| Compound | System | Functional | Remark | pre-reaction coadsorption energy of the two molecules (negative values indicate binding) [eV] | Reaction energy from separated reactants to separated products at the most favorable site found [eV] | Reaction energy before product desorption (relative to isolated reactants) [eV] |
|---|---|---|---|---|---|---|
| α-quartz SiO2(0001) with 9.7 F per nm² | etch step (*O)2SiF2 + HF(g) + H2O(g) → (*O)SiF3 + *OH + H2O(g) (HF breaking the Si-O back bond, with H2O as the proton's relay), 1.44 nm² cell | rev-vdW-DF2//r²SCAN+rVV10 | not checked against measurements | -0.73 | -0.32 | -0.51 |